Simulation summary

1. MgGe(BO3)2 (R-3): r2SCAN meta-GGA volume 8.7 Å³/atom
2. rhombohedral aluminum carbide: perturbation theory (r²SCAN) electronic permittivity, as AMSET was given it 7.2
3. Y$_{3}$Au$_{3}$Sb$_{4}$ (I$\bar{4}$3d): r2SCAN meta-GGA free path beyond which half of the heat is carried at 300 K by the Boltzmann equation in r2SCAN 32.8 nm, share of the heat-carrying phonons' scattering that is by four-phonon collisions at 300 K by the Boltzmann equation in r2SCAN 5.1 %
4. MgMn$_{5}$O$_{8}$ (I$\bar{4}$m2): r²SCAN+rVV10 volume 10.9 Å³/atom
5. L10 CrPt (P4/mmm): r²SCAN+rVV10 density 14.51 g/cm³, energy above competing phases -155 meV/atom, cohesive energy 5.37 eV/atom, states at Fermi level 0.53 per eV per atom
6. ThUC$_{2}$ (R$\bar{3}$m): r2SCAN meta-GGA volume 16.9 Å³/atom
7. RhPt$_{3}$Sb$_{8}$ (P2/m): r2SCAN meta-GGA plasma energy in r2SCAN 2.95 eV, resistivity at 300 K of a square wire 8 nm wide in r2SCAN 40.5 μΩ cm, phonon-limited resistivity at 77 K by Ziman's formula in r2SCAN 4.30 μΩ cm, Drude lifetime of the electrons at 300 K in r2SCAN 22.5 fs, rise of the phonon-limited resistivity with temperature at 300 K in r2SCAN 0.356 % per K, ratio of the highest to the lowest resistivity by direction in r2SCAN 1.75
8. hexagonal MnNiGe (P63/mmc): time-dependent r²SCAN main peak of electron energy loss by TDDFT 20.5 eV
9. TbNb$_{2}$Fe$_{9}$ (R$\bar{3}$m): r2SCAN meta-GGA shear modulus 88 GPa, Young's modulus 220 GPa
10. C-type erbium disilicate: HSE06 hybrid DFT (remark: 4f levels left out) calculated least direct gap 6.59 eV, calculated band gap with spin-orbit coupling 6.58 eV
11. CaGa$_{10}$O$_{16}$ (R3m): r2SCAN meta-GGA shear modulus 61 GPa, Young's modulus 164 GPa
12. Fe$_{7}$Co (Im$\bar{3}$m): r2SCAN meta-GGA mean ε2 of the transitions between bands from 800 to 2500 nm 20.6, mean absorption of a small sphere in water from 700 to 1350 nm 6.2 μm² per μm³, mean absorption of a small sphere in water from 400 to 700 nm 14.5 μm² per μm³